- an antiparallel bilayer of PtS2 with its upper layer shifted 1/6 of the cell's long diagonal from AbC CbA stacking, at -2% biaxial strain, sites lettered from the bottom, anions in capitals, AbC AcB is at 1/3: r²SCAN+rVV10 (remark: not checked against measurements) total energy minus that of the AbC AcB-stacked structure 56.80 meV per unit cell, vertical distance between the nearest atomic planes of adjacent layers 3.443 angstrom, electrostatic potential jump from the vacuum below to the vacuum above 12.6 mV